| Formula | Case | Theory | Remark | ⁷¹Ga quadrupolar coupling constant C_Q [MHz] |
|---|---|---|---|---|
| amorphous InGaZnO4 | Ga atom (bonded to 4 O; 3.50 Å from the defect) at an O vacancy (charge 0; the missing O was bonded to 3 In and 1 Ga; nearest metals In at 1.5 Å, In at 2.1 Å, Ga at 2.5 Å, In at 2.8 Å and Ga at 3.5 Å) | HSE06 on r2SCAN geometries | such values missed their lab check; a learned potential made the glass | -8.9 |